## 6-layer stack of BN in Ab Bc Ab Ca Bc Ca stacking, atomic planes listed from the bottom, A/B/C for anions and a/b/c for cations
rev-vdW-DF2 with spin-orbit coupling results
remark: not checked against measurements
projected weight of the highest-energy valence band state on layer 6 from the bottom: 5 %
E_C(M) − E_vac,top: -1.925 eV
CBM weight on layer 1 from the bottom: 7 %
CBM weight on layer 2 from the bottom: 47 %
CBM weight on layer 3 from the bottom: 29 %
CBM weight on layer 4 from the bottom: 13 %